## CuMoO4 (110) surface [Cmcm, no. 63], t_film = 4.8 Å
HSE06 results
remark: doubtful
surface energy per unit area: 0.20 J/m^2

## Y2PtSi (001) surface [P21/m, no. 11], t_film = 21.9 Å
HSE06 results
remark: doubtful: it includes the strain energy of another functional's geometry
surface energy per unit area: 1.30 J/m^2

## Ti2TaRu3 [Cmmm], (010) surface, 19.5 Å film
WC results
remark: doubtful: it includes the strain energy of another functional's geometry
surface energy per unit area: 2.54 J/m^2

## Zr2MnRh [P4/mmm], (110) surface, 11.3 Å film
MACE-MPA-0 (machine-learned potential) results
surface energy per unit area: 1.71 J/m^2

## MgNiO3 [Pnma], (100) surface, 10.2 Å film
SevenNet-0 (machine-learned potential) results
surface energy per unit area: 0.84 J/m^2

## PdNiGe (10-10) surface [P-62m, no. 189], t_film = 21.5 Å
HSE12s results
remark: doubtful: it includes the strain energy of another functional's geometry
surface energy per unit area: 1.62 J/m^2

## Hf5Zr2N2 (010) surface [C2/m, no. 12], t_film = 6.6 Å
r²SCAN results
surface energy per unit area: 1.74 J/m^2

## BaPdIn (010) surface [C2/m, no. 12], t_film = 9.5 Å
r²SCAN results
surface energy per unit area: 0.80 J/m^2